First-principles data

| formula | space group | system | method | remark | volume [Å³/atom] |
|---|---|---|---|---|---|
| LuInO2F2 | Pc | - | SevenNet-0 (machine-learned potential) | - | 13 |
| K$_{2}$TlI$_{3}$ | Immm | - | PET-MAD-S 1.6 (machine-learned potential) | - | 44 |
| ZnAlSbSe | R3m | - | r2SCAN | - | 26 |
| LuNi$_{2}$P$_{2}$ | P$\bar{3}$m1 | - | PET-OMat-S (machine-learned potential) | - | 15 |
| LiHfNO | Pmmn | - | HSE06 | - | 11 |
| CuGeAs2 | I-42d | - | HSE06 | - | 21 |
| Ba$_{4}$SiGe$_{3}$O$_{12}$ | P1 | - | r2SCAN | - | 17 |
| MnCoPtAu | Pmmm | - | HSEsol | not the ground state | 15 |
| CsNaLiP | R3m | - | HSE06 | - | 31 |
| K$_{2}$NaIrH$_{6}$ | Fm$\bar{3}$m | biaxial ε$_{∥}$ = -0.8%, (110) plane | LDA | - | 12 |
| Pd$_{2}$Ni$_{4}$Zn$_{5}$Cd | I4/mmm | - | PBEsol | - | 13 |
| KSnFI$_{2}$ | P2$_{1}$/m | biaxial ε$_{∥}$ = -1.5%, (001) plane | LDA | - | 29 |